Calculations on the (100) surface of EuCoGe3 (I4mm) (6.4 Å film) with HSE06 hybrid DFT yield a calculated band gap of 0.00 eV.

With GGA-PBEsol, we obtain for a (100)-oriented surface of tetragonal Ni2CeGe2 (I4/mmm) (4.1 Å film) a calculated band gap of 0.00 eV. Measurements on bulk Ni2CeGe2 (I4/mmm) find a band gap of 0 eV (a metal, no gap).

Calculations on monoclinic AlCuSeTe (Cc) with HSE12 yield a calculated band gap of 2.51 eV.

Calculations on corundum-type V2O3 (R-3c) with r2SCAN-L yield a calculated band gap of 0.00 eV. In the lab, V2O3 (phase not stated) shows a band gap of 0.6 eV (approximate, insulating phase below about 150 K).

Calculations on a (100)-oriented surface of tetragonal PdBaP (I41md) (8.7 Å film) with TM yield a calculated band gap of 0.00 eV.

With r2SCAN meta-GGA, we obtain for cubic AlLa3O (Pm-3m) a calculated band gap of 0.00 eV.

Calculations on a (11-20)-oriented surface of hexagonal PdEuP (P63/mmc) (8.2 Å film) with HSE06 hybrid DFT yield a calculated band gap of 0.00 eV.

With HSE06 hybrid DFT, we obtain for a (111)-oriented surface of L12 In3Yb (7.9 Å film) a calculated band gap of 0.00 eV.